DFT results

According to r²SCAN, cubic CaAgAuSn in F-43m has a bandgap calculated with spin–orbit coupling (SOC) of 0.00 eV.